| Crystal | Symmetry | System | Method | Result | experimental value |
|---|---|---|---|---|---|
| AgSH | P41 | - | r2SCAN | crystallographic density D_x 4.11 g/cm³; energy relative to competing phases 5 meV per atom; E_coh 2.86 eV per atom | - |
| layered lithium cobalt oxide | R-3m, #166 | - | r2SCAN+rVV10 | crystallographic density D_x 5.17 g/cm³; energy relative to competing phases -54 meV per atom; E_coh 4.87 eV per atom | density = 5.1 g/cm³ (layered, theoretical density) |
| BaLu2Se4 | Cmcm, #63 | - | r2SCAN | crystallographic density D_x 6.82 g/cm³; energy relative to competing phases 35 meV per atom; E_coh 5.17 eV per atom | BaLu2Se4 (CaFe2O4 type, Pnma): density = 6.97 g/cm³ (X-ray) |
| LiCuO2 | C2/m, #12 | no spin | r2SCAN | crystallographic density D_x 4.58 g/cm³; E_coh 4.04 eV per atom | - |
| Zn(OCN)2 | C2/m, #12 | - | rev-vdW-DF2 | crystallographic density D_x 2.86 g/cm³ | - |
| Ba2CuO2(CO3) | P-42_1m, #113 | - | r2SCAN | crystallographic density D_x 5.59 g/cm³; energy relative to competing phases 20 meV per atom; E_coh 5.48 eV per atom | - |
| Bi2O2(SeO3) | Cmc2_1, #36 | - | r2SCAN+rVV10 | crystallographic density D_x 7.87 g/cm³; energy relative to competing phases 62 meV per atom; E_coh 3.95 eV per atom | - |
| Cu3S2 | Im-3, #204 | - | r2SCAN | crystallographic density D_x 5.47 g/cm³; energy relative to competing phases 194 meV per atom; E_coh 3.59 eV per atom; electronic density of states at the Fermi level N(E_F) 0.83 per eV per atom | - |
| double perovskite Sr2LuBiO6 | - | - | PBE | crystallographic density D_x 7.28 g/cm³; energy relative to competing phases -51 meV per atom; E_coh 5.28 eV per atom | - |
| Cs2BaSrI6 | P2_1/c, #14 | - | r2SCAN+rVV10 | crystallographic density D_x 4.13 g/cm³; energy relative to competing phases 38 meV per atom; E_coh 3.36 eV per atom | - |
| K2NbCl6 | P4/mnc | - | r2SCAN | crystallographic density D_x 2.57 g/cm³; energy relative to competing phases -45 meV per atom; E_coh 3.68 eV per atom | - |
| Ta2Te | P4/mmm | - | r2SCAN+rVV10 | crystallographic density D_x 12.54 g/cm³; energy relative to competing phases 6 meV per atom; E_coh 6.64 eV per atom; electronic density of states at the Fermi level N(E_F) 0.51 per eV per atom | - |
| Rb3Mo2I9 | R3m, #160 | - | r2SCAN | crystallographic density D_x 4.52 g/cm³; E_coh 2.73 eV per atom | - |
| Ba2VMoO6 | Fm-3m, #225 | - | r2SCAN | crystallographic density D_x 6.64 g/cm³; E_coh 5.98 eV per atom; electronic density of states at the Fermi level N(E_F) 0.145 per eV per atom | - |
| Cs2MnFeAs2 | P-4m2, #115 | - | r2SCAN+rVV10 | crystallographic density D_x 5.35 g/cm³; E_coh 3.14 eV per atom; electronic density of states at the Fermi level N(E_F) 0.582 per eV per atom | - |
| BeCdSi2P4 | I-4, #82 | - | PBE | crystallographic density D_x 3.27 g/cm³; energy relative to competing phases 47 meV per atom; E_coh 3.70 eV per atom | - |
| CsPb2F5 | P-3m1 | - | r2SCAN+rVV10 | crystallographic density D_x 6.65 g/cm³; energy relative to competing phases 69 meV per atom; E_coh 4.05 eV per atom | - |
| uranyl metaborate | C2, #5 | - | r2SCAN+rVV10 | crystallographic density D_x 5.25 g/cm³; E_coh 6.85 eV per atom | UB2O6 (C2/c): density = 5.1 g/cm³ (calculated from X-ray cell, X-ray diffraction) |
| Ag3Au5Se4 | P-1, #2 | - | r2SCAN+rVV10 | crystallographic density D_x 9.65 g/cm³; energy relative to competing phases 54 meV per atom; E_coh 3.33 eV per atom | - |
| Sr3Os2Tc2O12 | P-4m2, #115 | - | r2SCAN+rVV10 | crystallographic density D_x 7.20 g/cm³; energy relative to competing phases 39 meV per atom; E_coh 5.80 eV per atom | - |
| LaSbTeO6 | P6_322, #182 | - | r2SCAN | crystallographic density D_x 5.90 g/cm³; energy relative to competing phases 156 meV per atom; E_coh 4.80 eV per atom | - |
| CdSbS2Br | C2/m | - | r2SCAN+rVV10 | crystallographic density D_x 5.12 g/cm³; energy relative to competing phases -19 meV per atom; E_coh 3.00 eV per atom | - |
| KPdF3 | Pnma | - | r2SCAN | crystallographic density D_x 4.42 g/cm³; energy relative to competing phases -27 meV per atom; E_coh 3.65 eV per atom | density = 4.4 g/cm³ (orthorhombic, GdFeO3 type, calculated from X-ray cell) |
| Hf3Te2S4 | P-3m1 | - | r2SCAN+rVV10 | crystallographic density D_x 6.82 g/cm³; energy relative to competing phases 37 meV per atom; E_coh 5.65 eV per atom; electronic density of states at the Fermi level N(E_F) 0.18 per eV per atom | - |
| D024 ZrPd3 | P63/mmc | - | PBE | crystallographic density D_x 10.43 g/cm³; energy relative to competing phases -145 meV per atom; E_coh 5.16 eV per atom; electronic density of states at the Fermi level N(E_F) 0.21 per eV per atom | - |
| PaNiP | P6_3/mmc, #194 | - | PBEsol | crystallographic density D_x 10.88 g/cm³; electronic density of states at the Fermi level N(E_F) 0.40 per eV per atom | - |
| CdNi(CN)4 | I4/mmm | - | r2SCAN | crystallographic density D_x 2.39 g/cm³; energy relative to competing phases 332 meV per atom; E_coh 5.23 eV per atom | - |
| double perovskite NaLa2TaO6 | - | - | PBE | crystallographic density D_x 6.72 g/cm³; energy relative to competing phases -20 meV per atom; E_coh 6.71 eV per atom | - |
| alpha-CsPbI3 | Pm-3m | - | r2SCAN+rVV10 | crystallographic density D_x 4.86 g/cm³; energy relative to competing phases 59 meV per atom; E_coh 2.79 eV per atom | - |
| ordered ThSe1.5S0.5 | P2_1, #4 | - | r2SCAN+rVV10 | crystallographic density D_x 7.14 g/cm³; energy relative to competing phases 80 meV per atom; E_coh 6.04 eV per atom | - |
| KLiFeSe2 | I-4m2, #119 | - | r2SCAN | crystallographic density D_x 3.72 g/cm³; E_coh 3.46 eV per atom | - |
| RbAgLa2Se4 | R-3m | - | r2SCAN+rVV10 | crystallographic density D_x 5.53 g/cm³; energy relative to competing phases 43 meV per atom; E_coh 4.68 eV per atom | - |